CrS4Sc2 (C2/m) | PET-OMat-S (machine-learned potential) | lowest ω_opt(Γ) (< 0 if imaginary) 107.8 cm-1
LaRh2TiZn (I-4m2), lattice parameters set to LaTiPt2Zn values | DFT-HSE06 | lowest ω_opt(Γ) (< 0 if imaginary) 73.31 cm-1
Cd3ZnO4 (Pm) | PET-OMAD-S (machine-learned potential) | lowest ω_opt(Γ) (< 0 if imaginary) 42.85 cm-1
quaternary Heusler CoFeSiV | SevenNet-l3i5 (machine-learned potential) | lowest ω_opt(Γ) (< 0 if imaginary) 146.3 cm-1
GeLi2PbSe4 (I-42m) | PET-OMat-S (machine-learned potential) | lowest ω_opt(Γ) (< 0 if imaginary) -25.43 cm-1
AgCuHgS4Sn (I-4), (100)-plane biaxial strain: +1% | DFT-r2SCAN | lowest ω_opt(Γ) (< 0 if imaginary) 32.22 cm-1
MgSb2Zn2 (P-3m1) | DFT-PBEsol | lowest ω_opt(Γ) (< 0 if imaginary) 42.56 cm-1
Sc2SnTe4 (Cmmm) | PET-OMat-S (machine-learned potential) | lowest ω_opt(Γ) (< 0 if imaginary) 51.74 cm-1